DFT results

Formula & Symmetry & System & Functional & V/N [Å³ per atom] \\
\hline
Cu₂ZnGeS₂Te₂ & C2 & +1.2% isotropic strain within the (001) plane & GGA-PBEsol & 22.3 \\
Mn16PbGe & C2/m & - & HSEsol & 10.8 \\